At the PBEsol ΔSCF on r2SCAN+rVV10 geometries level, a C atom (in C6H10; bonded to 2 H and 2 C; one of 2 alike) of reacted 3-hexyne (turned into C7H13 (with CH3 from the slab, on Si)) on am-SiO2 with a surface concentration of 4.1 Si-CH3 moieties per nm² (coverage 0.69 per nm²) (remark: its lab check passed, but had no case like this; one small patch, and a learned potential made the glass; other products may be lower) shows a binding energy E_b of the carbon 1s level with respect to the vacuum level of the surface without adsorbates (calibrated to one measured line) of 289.41 eV.